Mg-Co-Sn compound Mg2CoSn (space group P63/mmc); HSE06 (remark: doubtful: it includes the strain energy of another functional's geometry); E_form 0.05 eV per atom
Nb2GaC (space group R3m), neutral Nb vacancy (site 1 of 2), 28-atom cell, from the pure elements; PBEsol; ΔEf 3.92 eV
Ru-Pt compound RuPt3 (space group P4/mmm), (110) face, thickness t = 7.7 Å; HSE06; calculated bandgap energy 0.00 eV
full-Heusler Co2FeAl, substitutional zinc on the cobalt site, 1 out of 16; HSE06; DOS near EF (about ±0.4 eV) 0.211 states/eV per atom; near-EF spin polarization 26.79 %; maximum atom-resolved spin moment 3.238 Bohr magnetons
WAlO4 (tungsten aluminum oxide) (space group P21/c), (010) face, thickness t = 9.0 Å; LDA (remark: doubtful: it includes the strain energy of another functional's geometry); surface energy γ 1.63 J/m^2
Pd3Se (space group Cmcm), (110) surface, 9.1 Å film; PBEsol; surface energy γ 1.15 J/m^2
(110)-oriented CaBiO2I surface (space group Cmcm), thickness t = 5.2 Å; PBEsol; surface energy γ 0.62 J/m^2
kullerudite (NiSe2), substitutional cobalt on the nickel site, 1 out of 8; r2SCAN; substitution energy -0.04 eV
chalcopyrite CdSnAs2, substitutional copper on the tin site, 1 out of 8; mBEEF (remark: doubtful: it includes the strain energy of another functional's geometry); substitution energy 1.95 eV
UMoC2 (uranium molybdenum carbide) (space group Pnma), (100) face, thickness t = 11.2 Å; SCAN+rVV10 (remark: doubtful: it includes the strain energy of another functional's geometry); surface energy γ 3.76 J/m^2
(11-20)-oriented A-type Gd2O3 surface, thickness t = 5.6 Å; PBEsol+SOC; electron affinity 1.87 eV; vs experiment: Gd2O3 (Ia-3): electron affinity = 2.5 eV
Y-Sc-Zn compound YSc3Zn8 (space group P3m1), neutral zinc antisite on the scandium site (next to 3 Sc, 1 Y and 12 Zn), 36-atom supercell, elemental reference states; HSE06 (remark: doubtful: it includes the strain energy of another functional's geometry); ΔEf 0.54 eV
CaLa2InO (space group P4/mmm); LDA; DOS near EF (about ±0.4 eV) 0.529 states/eV per atom
HfSnS4 (hafnium tin sulfide), ultrathin sheet; LAK; electron affinity 5.43 eV
Nb5Fe4Si4 (niobium iron silicide) (space group I4/m), neutral iron antisite on the niobium site (12-fold site), periodic cell with 26 atoms; r2SCAN+rVV10; DOS near EF (about ±0.4 eV) 0.584 states/eV per atom; near-EF spin polarization -8.32 %; total spin moment ms of the cell 21.61 Bohr magnetons; maximum atom-resolved spin moment 2.573 Bohr magnetons
Nb-Mo compound Nb2Mo3 (space group R-3m), (0001) face, thickness t = 9.2 Å; HSEsol (remark: doubtful: it includes the strain energy of another functional's geometry); surface energy γ 3.81 J/m^2
Mg-Rh-In compound Mg6RhIn2 (space group P31m), neutral indium monovacancy, 54-atom supercell, elemental reference states; PBEsol; ΔEf 1.10 eV
VAl2B2O7 (space group R32), substitutional tungsten on the vanadium site, 1 out of 4; r2SCAN; lattice constant a 4.655 Å; cell length c 23.05 Å; average of the 6 shortest interatomic distances from the doping site 2.224 Å; relative variation of the volume per atom 0.275 %
Cr3MnO8 (chromium manganese oxide) (space group Cm); r2SCAN+rVV10; E_form -2.07 eV per atom
Zr-Zn-In compound Zr3ZnIn2 (space group P4/mmm), substitutional silver on the indium site, 1 out of 18; LDA; DOS near EF (about ±0.4 eV) 0.799 states/eV per atom
SrAg2SeTe (space group P3m1), neutral tellurium antisite on the selenium site, 30-atom supercell, elemental reference states; PET-OMat-S (machine-learned potential); ΔEf 0.32 eV
Sr2TiSnO6 (strontium titanium tin oxide) (space group Fm-3m); mBEEF (remark: doubtful: the cell and its end members may not have kept one structure); alloy formation enthalpy from the Pm-3m parent compounds SrTiO3 and SrSnO3 -1.552 meV atom⁻¹
5H-CaAlSi, substitutional cadmium on the calcium site (site 3 of 3), 1 out of 15; r2SCAN; DOS near EF (about ±0.4 eV) 0.311 states/eV per atom
Ti-Zn-Al compound Ti5ZnAl2 (space group C2/m), substitutional lead on the aluminum site, 1 out of 8; HSE06; DOS near EF (about ±0.4 eV) 0.713 states/eV per atom